Simulation summary

Formula	Symmetry	Case	Functional	Remark	Substitutional energy [eV]
wurtzite-stannite Cu2CdSiS4	-	substitutional selenium impurity at the copper site, 1/8 substitution	r²SCAN	-	2.51
LaZrGe	I4/mmm	Sn substituting for Ge, 1 in 10	r²SCAN	-	0.38
skutterudite IrAs3	-	substitutional lead impurity at the arsenic site, 1/24 substitution	PET-OMAD-S (machine-learned potential)	-	1.60
Ag4Zn	C2/m	substitutional cadmium impurity at the silver site, 1/24 substitution	PBEsol	-	-0.09
Pb6SSe2Te3	P3m1	Ga substituting for Pb (site 1 of 6), 1 in 18	LDA	doubtful: it includes the strain energy of another functional's geometry	1.12
SrNi2Ge	P63/mmc	Cu substituting for Ni, 1 in 16	MACE-MPA-0 (machine-learned potential)	-	0.19
TaIr2	Pnma	Ti substituting for Ta, 1 in 8	r²SCAN	-	-0.46
HfSnSe2Te2	P3m1	substitutional iodine impurity at the tellurium site (next to 3 Sn), 1/8 substitution	mBEEF	doubtful: it includes the strain energy of another functional's geometry	-0.54